We ran optB88-vdW//rev-vdW-DF2 on Ru(C2H5)(CO)2(a) → Ru(C2H5)(CO)(a) + CO(a) on the ruthenium (0001) surface (remark: this method puts whole depositions too far uphill) and found that its energy change of the surface reaction, each species adsorbed on its own is 0.00 eV.